DFT results

AlB7N8 (space group Imm2)
functional: PBE+D3(BJ)
remark: doubtful
hole mass (harmonic mean over directions): 1.266 m_e